| Compound | Symmetry | System | Theory | Remark | Result |
|---|---|---|---|---|---|
| second transition state for Al–N bond cleavage in Al(OH)₂(H₂O)-NHAl(OH)₂(H₂O) (AlN cluster model) by HCl in aqueous solution | - | 3 further explicit waters, etchant at 1 mol/L, its parts already together, a path on which the metal first binds the new group; at this point: Al-N breaks | ωB97M-V/SMD//B3LYP-D4 | - | Al-N Wiberg bond order (bond to the leaving group) 0.12; IAO partial charge of the central Al 1.36 e; partial charge on the leaving nitrogen from intrinsic atomic orbital analysis -1.06 e |
| amorphous Ga-Zn oxide (Ga:Zn = 2:1) | - | O atom (bonded to 2 Ga and 2 Zn; to 2 Ga and 1 Zn without the defect; 2.89 Å from the defect) at an O vacancy (charge +2; the missing O was bonded to 2 Ga and 2 Zn; nearest metals Ga at 1.8 Å, Zn at 2.3 Å, Zn at 2.6 Å, Ga at 2.6 Å and Zn at 3.0 Å) | r2SCAN | not checked against measurements; a learned potential made the glass; includes a lasting rearrangement of the glass; without the cell's charged background, about 0.2 eV higher per unit of positive charge; with the core hole its sign may differ | initial-state O 1s core-level binding energy shift relative to the O average in the defect-free film 0.31 eV; initial-state chemical shift of the O 1s XPS binding energy from the same atom's defect-free value 0.89 eV |
| InAl7N8 | Cm | interstitial Ni, an ordered alloy | r2SCAN | - | minimum Ni–N interatomic distance in charge state +2 2.01 Å; minimum Ni–N interatomic distance in charge state +1 1.84 Å; minimum Ni–N interatomic distance in charge state 0 1.95 Å |
| Ru (0001), bare | - | reaction HfCpCl3 → C5H4Cl3Hf* + H* (by C-H scission; HfCpCl3 = trichloro(cyclopentadienyl)hafnium) at a full inhibitor layer of bis(dimethylamino)dimethylsilane (bound by SiMe2(NMe2)2 → SiC6H17N2* + ½ H2; 1.9 per nm²), 1.57 nm² cell | optB88-vdW//r2SCAN+rVV10 | not checked against measurements; the inhibitors move aside, over an unknown barrier | apparent activation energy relative to the separated reactants 0.81 eV; E_a from the adsorbed state 1.55 eV; change in transition-state energy on inhibition, inhibited minus uninhibited, most favourable site on each surface 2.54 eV; final-state energy with products adsorbed, relative to reactants at infinite separation -0.50 eV |